Calculated properties

mBJ run on In5AlSb6 (Pm) finished: theoretical Eg (direct) = 0.564 eV
WC run on monoclinic Sn5Ag2 (C2/m) finished: electronic density of states near the Fermi level (within about 0.2 eV) = 0.437 states/eV per atom
LAK run on rhombohedral Ag3Rb2CsAs2 (R-3m), -4.5% equibiaxial strain in (0001), other strain components zero finished: me* = 0.29 m0
r2SCAN meta-GGA run on CoRhCl6 (R-3), at 12 GPa (remark: doubtful) finished: largest single-site spin moment (m_max) = 0.000 μ_B, electronic density of states near the Fermi level (within about 0.2 eV) = 0.476 states/eV per atom, spin polarization around the Fermi energy = 73.65 %
PBEsol+SOC run on rhombohedral VSi4C5 (R3m) finished: electronic density of states near the Fermi level (within about 0.2 eV) = 0.236 states/eV per atom, largest single-site spin moment (m_max) = 0.366 μ_B, maximum absolute local orbital moment = 0.005 μ_B
PBEsol+DMFT run on Ru3Al2Si (Cmmm), +1.5% biaxial strain in the (100) plane finished: largest paramagnetic-state d-shell local moment at long times = 0.122 μ_B, largest equal-time local magnetic moment of any d shell = 1.413 μ_B, quasiparticle mass renormalization = 1.152
r2SCAN meta-GGA run on triclinic Sb4Ta2O11 (P-1), +3% equibiaxial strain in (001), other strain components zero finished: hole conductivity effective mass (directional harmonic mean) = 2.216 m0, elastic strain energy = 10.75 meV/atom, average of the two in-plane principal stresses (tension taken as positive) = 3.607 GPa
EAM (force field) run on monoclinic AlCu2Ag (Pm), -1.2% [010] uniaxial strain finished: mean atomic volume = 14.6 A^3/atom